{"compound": "In2GaAlSb3As", "space_group": "#1", "method": "LDA", "remark": "doubtful: it includes the strain energy of another functional's geometry", "mixing enthalpy with respect to I-4 In2GaAlAs4 and I-4 In2GaAlSb4 [meV atom⁻¹]": 10.50}
{"compound": "In2GaAlSb2As2", "space_group": "#1", "method": "LDA", "remark": "doubtful: it includes the strain energy of another functional's geometry", "mixing enthalpy with respect to I-4 In2GaAlAs4 and I-4 In2GaAlSb4 [meV atom⁻¹]": 11.09}